DFT results

CuInP2S6-type monolayer of AgBiP2Se6 at the transition state of uniform reversal with its dipole like the polar form's, the polar form is taken with its dipole pointing up, in an applied vertical field D/ε0, positive upward, atoms held fixed; DFT-PBEsol (remark: not checked against measurements); energy relative to its polar form at 2 V/nm: 50.05 meV per 10-atom cell